IrInO4 [I41md], neutral Ir-on-In antisite, 24-atom cell by r2SCAN → mean radial displacement of the defect's first coordination shell (positive outward) -0.124 angstrom, maximum change in position of a host atom 0.153 angstrom
YLa2Mg [C2/m, monoclinic], neutral missing yttrium atom, supercell of 32 atoms by r2SCAN → mean radial displacement of the defect's first coordination shell (positive outward) -0.028 angstrom, maximum change in position of a host atom 0.300 angstrom
sodalite-type Al6Cd4O12S, neutral missing aluminum atom, supercell of 46 atoms by r2SCAN → mean radial displacement of the defect's first coordination shell (positive outward) 0.089 angstrom, maximum change in position of a host atom 0.372 angstrom
ZnFr2F5 [P4/mmm, tetragonal], neutral missing fluorine atom (5-fold site), supercell of 32 atoms by r2SCAN → mean radial displacement of the defect's first coordination shell (positive outward) 0.229 angstrom, maximum change in position of a host atom 0.260 angstrom
GaZn2Sc3 [P-3m1, trigonal], neutral missing zinc atom, supercell of 36 atoms by r2SCAN → mean radial displacement of the defect's first coordination shell (positive outward) -0.030 angstrom, maximum change in position of a host atom 0.114 angstrom
ordered In0.5Ga0.5P0.75Sb0.25 [P1, triclinic], neutral indium-on-phosphorus antisite (next to 1 Ga and 3 In), supercell of 32 atoms by r2SCAN → mean radial displacement of the defect's first coordination shell (positive outward) 0.152 angstrom, maximum change in position of a host atom 0.265 angstrom
AlMn8NbHf2 [P3m1, trigonal], neutral aluminum-on-manganese antisite (next to 6 Mn), supercell of 36 atoms by r2SCAN (remark: doubtful) → mean radial displacement of the defect's first coordination shell (positive outward) 0.029 angstrom, maximum change in position of a host atom 0.049 angstrom
SrIr6SiAs3 [P-6m2], neutral Ir vacancy (10-fold site), 33-atom cell by r2SCAN → mean radial displacement of the defect's first coordination shell (positive outward) -0.040 angstrom, maximum change in position of a host atom 0.092 angstrom
ZnO [R3m, rhombohedral], neutral missing zinc atom (site 3 of 3), supercell of 24 atoms by r2SCAN → mean radial displacement of the defect's first coordination shell (positive outward) 0.149 angstrom, maximum change in position of a host atom 0.165 angstrom
ordered LaAg2In0.5Ga1.5 [P-4m2, tetragonal], neutral missing gallium atom (4-fold site), supercell of 30 atoms by r2SCAN → mean radial displacement of the defect's first coordination shell (positive outward) 0.017 angstrom, maximum change in position of a host atom 0.106 angstrom
AgIn4SbSe8 [R3m], neutral Se vacancy (next to 1 Ag and 3 In), 28-atom cell by r2SCAN → mean radial displacement of the defect's first coordination shell (positive outward) 0.336 angstrom, maximum change in position of a host atom 0.610 angstrom
Ba2TiSnO6 [Fm-3m], neutral Ba vacancy, 30-atom cell by PBEsol → mean radial displacement of the defect's first coordination shell (positive outward) 0.046 angstrom, maximum change in position of a host atom 0.089 angstrom